Calculated properties

Task: estimate the phonons alone in PBEsol, with the spins held in order, at 300 K result for tetragonal Mn3Ni7Ge2 (space group I4/mmm).
Answer: phonon-limited mean free path of electrons at 300 K 8.9 nm and phonon-limited resistivity at 300 K 17.79 μΩ cm

Task: estimate the phonons alone in PBEsol, with the spins held in order, at 300 K result for tetragonal MnPt7Ge2 (space group I4/mmm).
Answer: phonon-limited mean free path of electrons at 300 K 8.4 nm and phonon-limited resistivity at 300 K 25.94 μΩ cm

Q: What does phonons alone in PBEsol, with the spins held in order, at 300 K give for tetragonal FeAu4 (space group I4/m)?
A: The phonon-limited mean free path of electrons at 300 K is 10.0 nm and the phonon-limited resistivity at 300 K is 22.15 μΩ cm.

Task: estimate the phonons alone in PBEsol, with the spins held in order, at 300 K result for L10 FePd (space group P4/mmm).
Answer: phonon-limited mean free path of electrons at 300 K 71.3 nm and phonon-limited resistivity at 300 K 2.29 μΩ cm

Task: estimate the phonons alone in PBEsol, with the spins held in order, at 300 K result for hexagonal Co7Pd (space group P-6m2).
Answer: phonon-limited mean free path of electrons at 300 K 57.3 nm and phonon-limited resistivity at 300 K 2.95 μΩ cm

Task: estimate the phonons alone in PBEsol, with the spins held in order, at 300 K result for FeZn7 (space group Fm-3m).
Answer: phonon-limited mean free path of electrons at 300 K 16.9 nm and phonon-limited resistivity at 300 K 8.02 μΩ cm

Q: What does phonons alone in PBEsol, with the spins held in order, at 300 K give for L12 Fe3Al (space group Pm-3m)?
A: The phonon-limited mean free path of electrons at 300 K is 11.4 nm and the phonon-limited resistivity at 300 K is 19.47 μΩ cm.
As measured, Fe3Al (Fm-3m) has a resistivity of 80 μΩ cm.

Task: estimate the phonons alone in PBEsol, with the spins held in order, at 300 K result for cubic PuGe3 (space group Pm-3m).
Answer: phonon-limited mean free path of electrons at 300 K 3.4 nm and phonon-limited resistivity at 300 K 60.66 μΩ cm

Task: estimate the phonons alone in PBEsol, with the spins held in order, at 300 K result for L10 FePt (space group P4/mmm).
Answer: phonon-limited mean free path of electrons at 300 K 34.9 nm and phonon-limited resistivity at 300 K 3.91 μΩ cm

Task: estimate the phonons alone in PBEsol, with the spins held in order, at 300 K result for Fe3Pt (space group Fm-3m).
Answer: phonon-limited mean free path of electrons at 300 K 48.2 nm and phonon-limited resistivity at 300 K 3.67 μΩ cm

Task: estimate the phonons alone in PBEsol, with the spins held in order, at 300 K result for Fe3Co4Ge2 (space group P-3m1).
Answer: phonon-limited mean free path of electrons at 300 K 15.2 nm and phonon-limited resistivity at 300 K 9.00 μΩ cm

Q: What does phonons alone in PBEsol, with the spins held in order, at 300 K give for trigonal Fe5Sn (space group P-3m1)?
A: The phonon-limited mean free path of electrons at 300 K is 11.8 nm and the phonon-limited resistivity at 300 K is 12.25 μΩ cm.

Task: estimate the phonons alone in PBEsol, with the spins held in order, at 300 K result for monoclinic Cr2TiTe4 (space group C2/m).
Answer: phonon-limited mean free path of electrons at 300 K 2.84 nm and phonon-limited resistivity at 300 K 101.40 μΩ cm

Task: estimate the phonons alone in PBEsol, with the spins held in order, at 300 K result for Sc2Fe3Al (space group P63/mmc).
Answer: phonon-limited mean free path of electrons at 300 K 2.8 nm and phonon-limited resistivity at 300 K 118.49 μΩ cm

Q: What does phonons alone in PBEsol, with the spins held in order, at 300 K give for orthorhombic FeCoP (space group Pnma)?
A: The phonon-limited mean free path of electrons at 300 K is 12.45 nm and the phonon-limited resistivity at 300 K is 52.56 μΩ cm.

Q: What does phonons alone in PBEsol, with the spins held in order, at 300 K give for Fe5Co6Si (space group Immm)?
A: The phonon-limited mean free path of electrons at 300 K is 28.2 nm and the phonon-limited resistivity at 300 K is 5.56 μΩ cm.

Task: estimate the phonons alone in PBEsol, with the spins held in order, at 300 K result for triclinic Ni4Pt7 (space group P-1).
Answer: phonon-limited mean free path of electrons at 300 K 6.2 nm and phonon-limited resistivity at 300 K 19.40 μΩ cm